First-principles data

hybrid DFT (HSE06) predicts that O interstitial (O_i) near the interface, m-HfO₂(001) on a-SiO₂ (host a-SiO₂, depth from interface 2: 0.1 Å, bonded neighbors: 2 Si at q = 0, 2 Si at q = -2) (remark: one site in one model; a metastable level; includes a wider rearrangement of the stack; the defect moves or rebonds away from this site; its depth differs with its charge; this method missed its lab check) has a (-1/-2) charge transition level above the VBM of monoclinic HfO₂ of 0.21 eV, a depth of the -1/-2 charge transition level (CTL) below the CB edge of monoclinic HfO₂ of 5.47 eV, an E(-1/-2) − EV, with EV of amorphous SiO₂ of 0.82 eV and an Ec − E(-1/-2), amorphous SiO₂ of 6.66 eV.